First-principles data

Task: estimate the r²SCAN-D4//ωB97X-D3(BJ) result for the gas-phase dissociative electron attachment e⁻ + SbH(tBu)2 → Sb(tBu)2⁻ + H (remark: not checked against measurements).
Answer: thermochemical threshold energy at 0 K 1.67 eV